DFT results

| Compound | Symmetry | Functional | Result |
|---|---|---|---|
| tetragonal SrBe2PAs | I4mm | r2SCAN meta-GGA | average volume per atom 17.7 Å3/atom |
| tetragonal ordered GaP0.2As0.8 | I-4 | HISS | lowest ω_opt(Γ) (< 0 if imaginary) 104.0 cm⁻¹ |